Simulation summary

EuHg3 (P63/mmc)
functional: r2SCAN meta-GGA
mean atomic volume: 25.9 Å3/atom

PdSnF8 (I4/mmm)
functional: r²SCAN+rVV10
mean atomic volume: 20.5 Å3/atom

MnFeGeO4 (Cmc21)
functional: r²SCAN+U
mean atomic volume: 11.4 Å3/atom

BaO2Sr (P63/mmc)
functional: DFT (PBE)
mean atomic volume: 19.5 Å3/atom

CaGa2Pd3 (P6/mmm)
functional: r2SCAN meta-GGA
mean atomic volume: 17.8 Å3/atom

Cu2F10Pd3 (P21/c)
functional: r²SCANh
mean atomic volume: 12.8 Å3/atom

W2ReN3 (P4/mmm)
functional: r2SCAN meta-GGA
mean atomic volume: 11.3 Å3/atom

BaMn2N2 (P-3m1)
functional: r2SCAN meta-GGA
mean atomic volume: 14.8 Å3/atom